compound; space group; method; remark; energy of mixing ΔE_mix (reference states: Ca₂Al₂O₅ and Sr₂Al₂O₅, both in space group Ima2) [meV/atom]
strontium calcium aluminum oxide SrCaAl₂O₅; Cm, no. 8; rigid-ion Morse (force field); doubtful: the cell and its end members may not have kept one structure; 16.11